single Cr adatom at a square-microfacet (A-type) step on the Ru(0001) surface | r2SCAN+rVV10 (remark: functionals disagree on its spin; the slab's magnetism may be an artefact) | energy at the lower step edge relative to the terrace: -0.951 eV
single Pt adatom at a square-microfacet (A-type) step on the Ir(111) surface | RPBE | energy at the lower step edge relative to the terrace: -1.041 eV